Computed values

Interstitial H complexed with Ca on the Al site in 2H-aluminum nitride (charge -1, spin 1/2, about Cs symmetry, nucleus: Al with 4 N at 1.85 to 1.94 Å and 1 H at 2.00 Å, 2.0 Å from the atom with the most spin, mean of 2 alike) was studied in r2SCAN on HSE06 geometries (remark: this charge is never the stable one), where its ²⁷Al quadrupolar coupling constant equals 2.23 MHz and its Voronoi atomic spin population ρ equals 0.001 electrons.